Formula & Space group & System & Theory & Remark & Result \\
\hline
4H-silicon carbide & P63mc & complex of aluminum on the silicon site and fluorine on the carbon site (Al_Si–F_C), 4H phase, charge state +2, on the C site coordinated by 4 Si at 1.89 Å and the Si site coordinated by 4 C at 1.89 to 1.90 Å & DFT (r2SCAN) & such values missed their lab check & C 1s initial-state CLS (binding-energy scale, perfect-crystal reference) of one atom at a distance of 2.3 Å from the defect centre 0.13 eV; C 1s initial-state CLS (binding-energy scale, perfect-crystal reference) of one atom at a distance of 2.4 Å from the defect centre 0.12 eV; C 1s initial-state CLS (binding-energy scale, perfect-crystal reference) of one atom at a distance of 2.5 Å from the defect centre 0.22 eV; Si 2p initial-state CLS (binding-energy scale, perfect-crystal reference) of one atom at a distance of 2.5 Å from the defect centre 1.83 eV; Si 2p initial-state CLS (binding-energy scale, perfect-crystal reference) of one atom at a distance of 2.8 Å from the defect centre 1.76 eV; Si 2p initial-state CLS (binding-energy scale, perfect-crystal reference) of one atom at a distance of 2.9 Å from the defect centre 0.77 eV \\
Mg at the Σ9 (114)[1-10] symmetric tilt grain boundary in fcc Rh & - & boundary loaded with 0.82 solute atoms per nm² & DFT (r2SCAN) & this method missed its lab check & strongest-binding-site segregation energy, relative to the most stable site in bulk Rh (negative if bound) -0.66 eV \\
layered hexagonal GaN alloyed with Ca and Sn (16.7% and 16.7% of the cation sublattice, respectively), flat layers imposed & - & no applied stress, one SQS realization with cell contents Ga32Ca8Sn8N48 & DFT (r2SCAN) & not checked against measurements & relative energy with respect to the wurtzite phase 325.9 meV per formula unit \\
zinc-blende SiGe & F-43m & Zn on Si's site, an ordered alloy, charge -1, spin 1/2, about Cs symmetry, nucleus: Si with 4 Ge at 2.40 to 2.41 Å, 6.05 Å from the atom with the most spin, mean of 2 alike & hybrid DFT (HSE06) & probably depends on the cell's size; the isotropic part lacks core polarization & A_iso(²⁹Si) -9.91 MHz; axial component b of the ²⁹Si hyperfine tensor (A∥ = a + 2b) -4.29 MHz \\
AlN(10-10) surface with one NH2 on every surface Al atom and one H on every surface N atom & - & etch step *Al + *NH2 + HCl(g) → *Al-Cl + NH3(g) (HCl turning NH2 into NH3; once the site has reacted with 1 HCl), 0.93 nm² supercell & HSE06-D3(BJ)//r²SCAN+rVV10 & not checked against measurements; a better way to the gas may need less; includes a rearrangement after desorption; includes the relief of any strain from the step before & E_des of the gaseous product -2.02 eV \\
a shorted capacitor of tetragonal (P4mm) PbZr0.5Ti0.5O3 (001) between LaO-ended LaNiO3(001) electrodes & - & 17 cation planes thick, ending in (Zr,Ti)O2, ordered alloy, cubic perovskite LaNiO3 strained to fit the film, abrupt single-domain model & r²SCAN+rVV10 & not checked against measurements; the electrode is strained by up to 5.1%; carriers spilled into the film in r2SCAN+rVV10, so barriers and fields reflect a pinned band edge, not the interface & OOP polarization at E = 0 for the atomic configuration at the center of the film 69.0 μC cm⁻² \\
a-InGaZnO (In:Ga:Zn = 2:1:3) & - & O atom (of a hydroxyl; neighbours In at 2.16 Å (which has 6 O), In at 2.22 Å (5 O), Zn at 2.28 Å (5 O); H at 0.964 Å; 0.96 Å from the defect) at interstitial H (charge +1; as a hydroxyl; nearest metals In at 2.7 Å, In at 2.8 Å, Zn at 2.8 Å, Zn at 2.8 Å and Ga at 3.1 Å) & HSE06 ΔSCF on r²SCAN geometries & a learned potential made the glass; includes a lasting rearrangement of the glass; without the cell's charged background, about 0.2 eV higher per unit of positive charge & O 1s chemical shift in binding energy, referenced to the average of all O sites in the defect-free film 1.28 eV \\
zinc-blende gallium(III) phosphide & F-43m & platinum on the gallium site (Pt_Ga), M_tot = 1 μ_B at q = -2, M_tot = 0 μ_B at q = -3 & r²SCAN + one-dimensional multiphonon theory with HSE06 coupling & such values missed their lab check badly, and real capture can be far faster & direct non-radiative multiphonon capture cross-section for electrons at room temperature, defect initially in charge state -2 1.4e-18 cm² \\
indium zinc oxide (amorphous, 1 In per 5 Zn) & - & O atom (neighbours Zn at 1.99 Å (which has 4 O), Zn at 2.02 Å (4 O), Zn at 2.05 Å (4 O), Zn at 2.20 Å (4 O)), quenched sample no. 5, free of defects, convolved with a 1 eV broadening function, energies calibrated on the observed peak of ZnO & r²SCAN with a full core hole & such values missed their lab check; a learned potential made the glass & O K-edge absorption onset at a cross section of 0.25 Mb 531.70 eV; center of gravity of the O K-edge absorption from 528 to 548 eV 538.10 eV; energy position of peak 1 of 3 in the O K-edge X-ray absorption near-edge structure 535.1 eV; position of the 2nd of 3 oxygen K-edge absorption peaks 537.4 eV; O K-edge absorption peak energy (3rd of 3 peaks) 544.0 eV \\
insertion reaction SiH2I2 + SiHCl → SiH2ISiHClI in the gas phase & - & - & r²SCAN-D4//ωB97X-D3(BJ) & the same calculation in ωB97M-V missed its lab check on activation energies & enthalpy of activation at 298 K (singlet pathway, from separated reactants) -41.2 kJ/mol \\
copper dialuminide & I4/mcm & bismuth diffusion via vacancies, on the Al sublattice, in a pair with one Al vacancy & optB86b-vdW on r²SCAN geometries & not checked against measurements & solute–vacancy binding energy (positive = attractive) 0.67 eV \\
first transition state in the aqueous cleavage of the Si-O bond of SiF3-OAl(OH)3⁻ (a cluster model of a silicate of Al) by F⁻ & - & 3 further explicit waters, etchant at 1 mol/L, associative path; at this point: Si-F forms & ωB97M-V/SMD//B3LYP-D4 & continuum solvation is poor at so high a charge & Wiberg bond order between the central Si and the leaving O 0.89; q_IAO(central Si) 2.08 e; net atomic charge of the leaving O from IAO population analysis -1.06 e; forming-bond Si–F Wiberg index 0.10 \\
an Al vacancy near the interface of pseudomorphic Al0.25Ga0.75N on GaN(0001) & - & 6.1 Å into the Al0.25Ga0.75N from interface 2, the N face, (000-1), of GaN against Al0.25Ga0.75N, at a site bonded to 4 N & hybrid DFT (HSE06) & one site in one model; this method missed its lab check & trap energy ET − EV for the -1/-2 transition, with respect to the Al0.25Ga0.75N valence band 2.01 eV; trap depth below the Al0.25Ga0.75N conduction band edge, -1/-2 transition 1.70 eV; trap energy ET − EV for the -2/-3 transition, with respect to the GaN valence band 2.05 eV; trap depth below the GaN conduction band edge, -2/-3 transition 1.16 eV; trap energy ET − EV for the -2/-3 transition, with respect to the Al0.25Ga0.75N valence band 2.32 eV; trap depth below the Al0.25Ga0.75N conduction band edge, -2/-3 transition 1.39 eV \\
diamond cubic silicon & - & complex of substitutional nitrogen and substitutional selenium (N_Si–Se_Si), charge 0, spin 1/2, about C3v symmetry, nucleus: Se with 3 Si at 2.42 to 2.43 Å, part of the defect, 2.42 Å from the atom with the most spin & hybrid DFT (HSE06) & the cell is far too small for this state; sensitive to the k-mesh; the isotropic part lacks core polarization; in a test radical the isotropic part was over 25% off the all-electron value & A_iso(⁷⁷Se) 724 MHz; ⁷⁷Se dipolar hyperfine constant T (A∥ = A_iso + 2T) 9.09 MHz \\
theta-aluminium oxide & C2/m & complex of hafnium on the aluminum site and magnesium on the aluminum site (Hf_Al–Mg_Al), charge -1, spin 1/2, on the Al site with 6 O at a mean 1.93 Å and the Al site with 6 O at a mean 1.93 Å, about C1 symmetry, nucleus: Hf with 6 O at 2.05 to 2.26 Å, part of the defect and with the most spin & PBEsol on HSE06 geometries & - & spin-up minus spin-down electron count in the atom's Voronoi cell 0.355 electrons \\
otherwise adsorbate-free InN(11-20) surface & - & reaction H2O(g) + H* → OH* + H2(g) (exchange with a surface group; the molecule's H atom bonds to the surface group's H atom, and the rest of the molecule stays on the surface) at a surface In atom, surface cell area 1.40 nm² & RPBE//r²SCAN+rVV10 & not checked against measurements & pre-reaction adsorption energy, negative when bound -0.92 eV; E_rxn (separated products vs. separated reactants) 0.31 eV; reaction energy ΔE, separated reactants → adsorbed products (before desorption) 0.39 eV; ΔE_des of the gaseous product -0.08 eV \\